Relaxed structures from a DFT study of La on Hf's site next to W on Hf's site in HfZrO4 (Pc); polar orthorhombic phase, Hf and Zr in alternate (001) planes

They can include metastable forms, forms that only their symmetry keeps from distorting, and reference structures, such as a clean host or a free molecule. Many lattices were held, and may come from another functional. Learned potentials proposed many of the starting structures, and made any amorphous part.

A supercell with the defect (22 Hf, 1 La, 96 O, 1 W and 24 Zr atoms, charge -1, net moment 2 μB), relaxed in HSE06:
144
Lattice="-5.2731 -10.1022 5.0861 -5.25 5.0511 -10.1482 5.2808 -5.0511 -10.1641" pbc="T T T"
Zr -0.145 -1.191 -17.761
O -1.271 -4.763 -16.553
O -1.392 0.184 -16.485
O -0.68 -2.161 -15.912
La -2.537 -6.325 -15.19
Hf 0.198 -3.889 -15.227
Hf -2.428 -1.174 -15.211
O -3.806 -0.152 -13.968
O -1.175 0.184 -13.957
O -1.114 -4.809 -13.865
O -3.944 -5.092 -13.844
O -4.468 -7.858 -13.618
O 0.748 -2.85 -13.421
O -4.535 -2.779 -13.432
O -1.915 -2.155 -13.402
O -1.849 -7.263 -13.114
Zr -2.782 -8.951 -12.653
Zr -5.408 -6.21 -12.694
Zr 2.5 -3.864 -12.692
Zr -2.762 -3.84 -12.651
Zr -0.134 -1.189 -12.687
Zr -2.773 1.187 -12.68
Zr -0.114 -6.234 -12.633
O -4.033 -10.282 -11.416
O -1.395 -9.916 -11.401
O -4.021 -5.247 -11.367
O 1.267 -5.223 -11.399
O -1.388 -4.855 -11.363
O 3.897 -4.863 -11.404
O -4.035 -0.186 -11.404
O -1.404 0.18 -11.406
O -3.356 -7.922 -10.856
O -5.963 -7.264 -10.89
O 1.911 -2.856 -10.878
O -3.335 -2.848 -10.866
O -5.976 -2.203 -10.873
O -0.709 -2.194 -10.864
O -3.332 2.167 -10.854
O -0.654 -7.204 -10.743
Hf -2.435 -11.287 -10.143
Hf -5.078 -8.932 -10.129
Hf 0.21 -8.924 -10.12
Hf -2.436 -6.238 -10.142
Hf 2.836 -6.225 -10.149
Hf -5.059 -3.873 -10.139
Hf 0.191 -3.875 -10.143
Hf -2.437 -1.168 -10.143
Hf -5.08 1.173 -10.142
O -3.811 -10.281 -8.892
O -1.175 -9.933 -8.878
O -3.811 -5.241 -8.869
O 1.442 -5.229 -8.891
O -6.436 -4.899 -8.917
O -1.19 -4.86 -8.869
O 4.061 -4.843 -8.887
O -3.814 -0.173 -8.883
O -6.455 0.163 -8.913
O -1.192 0.188 -8.89
O -1.92 -12.287 -8.363
O -7.189 -7.237 -8.357
O -4.518 -2.866 -8.375
O -7.182 -2.194 -8.351
O -4.562 -7.935 -8.335
O 0.73 -7.908 -8.345
O -1.935 -7.229 -8.321
O 3.345 -7.217 -8.348
O 0.72 -2.87 -8.349
O -1.908 -2.172 -8.345
O -4.563 2.173 -8.338
Zr -8.069 -3.903 -7.663
Zr -0.152 -11.323 -7.601
Zr -2.776 -8.929 -7.595
Zr 2.491 -8.915 -7.597
Zr -5.414 -6.242 -7.609
Zr -0.148 -6.231 -7.624
Zr -2.768 -3.865 -7.608
Zr 2.488 -3.872 -7.616
Zr -5.398 -1.179 -7.614
Zr -0.142 -1.181 -7.617
Zr -2.781 1.189 -7.604
O 1.1 -10.153 -6.402
O -6.686 -4.91 -6.36
O -4.057 -10.282 -6.334
O -1.457 -9.958 -6.324
O -9.324 -5.351 -6.313
O -4.028 -5.249 -6.333
O 1.228 -5.235 -6.34
O -1.392 -4.865 -6.332
O -3.994 -0.209 -6.322
O -1.392 0.183 -6.343
O -8.772 -3.049 -5.986
O -5.868 -2.297 -5.909
O -0.726 -12.35 -5.796
O -3.352 -7.91 -5.783
O 1.933 -7.899 -5.774
O -5.989 -7.258 -5.793
O -0.73 -7.237 -5.815
O -3.287 -2.893 -5.774
O 1.922 -2.862 -5.799
O -0.694 -2.183 -5.789
O -3.349 2.196 -5.8
W 0.198 -14.061 -5.091
Hf -2.444 -11.304 -5.063
Hf -5.084 -8.931 -5.073
Hf 0.153 -8.88 -5.051
Hf -7.722 -6.234 -5.08
Hf -2.447 -6.222 -5.077
Hf -5.051 -3.898 -5.078
Hf 0.188 -3.875 -5.077
Hf -2.444 -1.178 -5.073
O -3.843 -10.291 -3.819
O -1.233 -9.909 -3.818
O -9.146 -5.243 -3.822
O -3.831 -5.25 -3.8
O -6.484 -4.854 -3.82
O -1.203 -4.863 -3.82
O -3.807 -0.172 -3.802
O -1.192 0.183 -3.817
O -4.576 -7.926 -3.266
O -7.213 -7.208 -3.258
O -1.93 -7.231 -3.289
O -4.551 -2.867 -3.288
O 0.697 -2.881 -3.262
O -1.936 -2.175 -3.261
O -1.918 -12.269 -3.246
Zr -2.793 -8.917 -2.549
Zr -5.429 -6.231 -2.531
Zr -0.164 -6.213 -2.529
Zr -2.798 -3.863 -2.53
Zr -0.167 -1.197 -2.544
O -4.029 -10.292 -1.271
O -1.402 -9.925 -1.28
O -4.056 -5.23 -1.251
O -1.429 -4.871 -1.263
O -3.354 -7.913 -0.745
O -6.001 -7.254 -0.741
O -3.358 -2.845 -0.728
O -0.743 -2.217 -0.717
Hf -2.441 -11.289 -0.018
Hf -5.09 -8.93 -0.022
Hf -2.459 -6.234 0.006
O -3.848 -10.309 1.241
O -3.814 -5.226 1.268
O -4.567 -7.903 1.706
